At the r2SCAN level, La4Y7Mg7Cu2 (space group P4mm) shows a heat of formation of -0.10 eV per atom.
At the r2SCAN level, Cs3Rb4PdP2 (space group Cmcm) shows a heat of formation of -0.29 eV per atom.